Computed values

Q: What does r²SCAN+SOC give for CdHg2Te2S in Cmc21?
A: The spin-splitting energy ΔE (VB) is 0.00 meV, the valence-band spin-splitting strength α_v is 0.09 eV Å, the magnitude of the conduction-band spin splitting is 0.00 meV and the spin-splitting parameter α of the conduction band is 0.28 eV Å.

Task: estimate the HSE result for C14H12BClN2O2 in C2/m.
Answer: theoretical bandgap 3.71 eV